Calculated properties

Crystal; Symmetry; System; Method; Result
Sn2PbGeSe8; #10; strained +1.5% in shear between [100] and [010]; rVV10; lowest zone-center optical phonon frequency (negative if imaginary) -44.62 cm^-1
YZnSn2; #129; (001)-plane biaxial strain: +1%; LDA; calculated band gap 0.00 eV